monoclinic Li2GeS3 (Cc) by PET-OMat-S+D3(BJ) (machine-learned potential) -> formation enthalpy -1.0 eV/atom
monoclinic Fe3CoPt8 (P2/m) by EAM (force field) (remark: not the ground state) -> polycrystalline shear modulus in the Voigt-Reuss-Hill approximation 73.52 GPa, VRH Young's modulus 201.5 GPa